Computed values

Task: estimate the HSE06 on r2SCAN geometries result for an O atom (bonded to 3 In and 1 Zn; 2.51 Å from the defect) at an O vacancy (charge +2; the missing O was bonded to 1 In, 1 Ga and 1 Zn; nearest metals Ga at 1.7 Å, Zn at 2.4 Å, In at 2.9 Å, Zn at 3.1 Å and In at 3.6 Å) in amorphous InGaZnO<sub>4</sub> cooled from the melt at 270 K/ps (remark: such values missed their lab check; a learned potential made the glass; the structure isn't a minimum in HSE06; the sign means little, as η is near 1).
Answer: quadrupole coupling C_Q of ¹⁷O 2.39 MHz